Calculations on the reaction GaCl3(g) → GaCl2* + Cl* (dissociative adsorption; GaCl2 goes to the P atom and Cl to the In atom) at two bonded surface atoms (bare In and bare P) on bare InP(111)A(2×2) slab (cell cross-section 1.80 nm² parallel to the surface) with ωB97M-V//r²SCAN+rVV10 (remark: not checked against measurements; other bonds change too) yield a ΔE$_{rxn}$ from the separated reactants to the product of -2.79 eV.
Calculations on the reaction O-H* + TiI4 → O-TiI3* + HI (first ligand exchange) on hydroxylated TiO$_{2}$ (anatase) (001), 4.7 terminal OH/nm^2 (cell cross-section 1.28 nm² parallel to the surface) with rev-vdW-DF2//r²SCAN+rVV10 (remark: not checked against measurements) yield an overall reaction energy, from separated reactants to separated products of -0.10 eV, an energy of reaction from isolated reactants to isolated products, at the best site identified of -0.39 eV, a reaction energy from separated reactants to adsorbed products, before desorption of -0.50 eV and a product desorption energy of 0.40 eV.
Calculations on the reaction Cu(hfac)(cod)* + H* → Cu(cod)* + Hhfac* on Al/Cu-terminated θ-CuAl2(101) (Hhfac: hexafluoroacetylacetone (enol), cod: 1,5-cyclooctadiene, hfac: hexafluoroacetylacetonate) with RPBE//rev-vdW-DF2 (remark: this method puts whole depositions too far uphill) yield a reaction energy with each species adsorbed separately of -0.06 eV.
Calculations on the elementary step SiH$_{3}$CH$_{3}$* → SiH$_{2}$CH$_{3}$* + H* on the Si-terminated (111) surface of CoSi$_{2}$ at a preadsorbed Si coverage of 16.1 nm⁻² (1.12 nm² of surface per periodic cell) with optB88-vdW//rev-vdW-DF2 (remark: not checked against measurements) yield a reaction energy with each species adsorbed separately of -0.91 eV.
With rev-vdW-DF2, we obtain for the reaction H2* → 2 H* on Al/Ni-terminated NiAl(110) precovered with 7.5 I per nm² (0.94 nm² cell) (remark: not checked against measurements) a reaction energy with each species adsorbed separately of 0.05 eV.
With rev-vdW-DF2//r²SCAN+rVV10, we obtain for the reaction N2H4(g) → NH2* + NH2* (dissociative adsorption; NH2 goes to the Al atom and NH2 to the N atom) at two bonded surface atoms (bare Al and bare N) on bare AlN(10-10) surface (cell cross-section 1.23 nm² parallel to the surface) (remark: not checked against measurements; one fragment hasn't reached its own site; other bonds change too) a ΔE$_{rxn}$ from the separated reactants to the product of -2.45 eV.
Calculations on the reaction H2* → 2 H* on Si-terminated Mo3Si(110) precovered with 17.7 H per nm² (1.35 nm² of surface per periodic cell) with optB88-vdW//rev-vdW-DF2 (remark: not checked against measurements; an adsorbed state may be short-lived; the layer rearranges into a higher form than its reference, and a lower one may exist; the search may have missed a lower arrangement of the layer) yield a reaction energy with each species adsorbed separately of 0.24 eV.
With r²SCAN+rVV10//rev-vdW-DF2, we obtain for the reaction Al(Cp)* → Al* + (Cp)* on Al/Ru-terminated RuAl(110) (remark: this method puts whole depositions too far uphill; an adsorbate's ring lies on the surface, and has nearly left its metal; the slab's lower magnetic state isn't used) a reaction energy with each species adsorbed separately of -0.53 eV.
Calculations on the reaction ZnEt2 → ZnEt* + Et* (dissociative adsorption) on Co(0001) clean surface (cell cross-section 0.84 nm² parallel to the surface) with RPBE//r²SCAN+rVV10 (remark: not checked against measurements) yield a ΔE$_{rxn}$ from the separated reactants to the product of -0.56 eV.
With HSE06-D3(BJ)//r²SCAN+rVV10, we obtain for the etch step (*Ge)2(*GeH)GeH + F2(g) → (*Ge)2(*GeH)GeF + HF(g) (F2 replacing H) on (2×1)-reconstructed Ge(100) surface with each dimer atom capped by a single H (computational cell spanning 1.28 nm² in the surface plane) (remark: not checked against measurements) an energy of the separated products relative to the separated reactants of -6.03 eV.
With PBE0-D3(BJ) on r²SCAN+rVV10 geometries, we obtain for the reaction Si-H + H2S → Si-SH + H2 of one molecule with one Si-H bond in hydrogenated amorphous silicon carbide (SiC:H) with 42% H (modelled as Si40C44H60) (at one 1.49 Å bond picked for a low product, with the attacked Si bonded to 1 H and 3 C, and the leaving H to 1 Si) (remark: the same calculation in r2SCAN+rVV10 missed its lab check on reaction energies; the glass is a bond-switching model) an energy change on reaction (starting from the free gas and the empty glass, by-product lost to the gas phase, negative if energetically favoured) of -0.79 eV.
With r²SCAN+rVV10//rev-vdW-DF2, we obtain for the surface reaction AlH(CH$_{3}$)$_{2}$(ads) + NiCl$_{2}$(ads) → AlH(CH$_{3}$)$_{2}$Cl(ads) + NiCl(ads) on Al-terminated Ni$_{2}$Al$_{3}$(10-11) (remark: this method puts whole depositions too far uphill) a reaction energy with each species adsorbed separately of -0.06 eV.